Calculated properties

Calculations on an As interstitial in PrMg5 [No. 191] with r2SCAN (remark: 4f moments left out) yield a volume that one added As atom takes up of 9.0 Å³ and a change of the cell's net moment with one As atom added of 0.00 μB.